Calculated properties

Within MACE-MPA-0 (machine-learned potential), trigonal Mn$_2$SeTe (P3m1, trigonal) (remark: not the ground state) is found to have a volume of 29.6 Å³ per atom.
Within HSE, RbAuF6 (R-3) (+1% biaxial strain in the (0001) plane) is found to have a volume of 17.3 Å³ per atom.